Computed values

1. Cu$_6$WTi$_2$ (P6/mmm, #191): PBEsol volume per atom 13 Å³ per atom
2. FePb (P6/mmm): MACE-MPA-0 (machine-learned potential) volume per atom 20 Å³ per atom